An In atom (bonded to 5 O at 2.09 to 2.16 Å) in low-density a-InGaZnO4 (ρ = 5.53 g/cm³) (quenched sample no. 4, free of defects) was studied in r2SCAN with semicore states (remark: such values missed their lab check, which had only other elements; a learned potential made the glass), where its QCC C_Q for In-115 equals 244 MHz. Within r2SCAN, an In atom (bonded to 5 O; 2.50 Å from the defect) at an O vacancy (charge 0; the missing O was bonded to 3 In; nearest metals In at 1.3 Å, In at 1.9 Å, In at 2.5 Å, In at 3.6 Å and In at 3.6 Å) in amorphous In-Ga-Zn oxide (In:Ga:Zn = 10:1:1) (remark: such values missed their lab check, which had only other elements; a learned potential made the glass; includes a lasting rearrangement of the glass) is found to have a QCC C_Q for In-115 of -356 MHz and an asymmetry parameter of the nuclear quadrupole interaction of 0.45. Within HSE06 on r2SCAN geometries, an In atom (bonded to 5 O at 2.06 to 2.22 Å) (the lower in coupling of 2 such) in amorphous In2O3 (quenched sample no. 3, free of defects) (remark: such values missed their lab check, which had only other elements; a learned potential made the glass) is found to have a QCC C_Q for In-115 of -225 MHz. An In atom (bonded to 5 O at 2.08 to 2.18 Å) in amorphous oxide with a metal composition of In:Ga:Zn = 4:1:1 (quenched sample no. 1, free of defects) was studied in LAK on r2SCAN geometries (remark: such values missed their lab check, which had only other elements; a learned potential made the glass; the sign means little, as η is near 1), where its QCC C_Q for In-115 equals 173 MHz.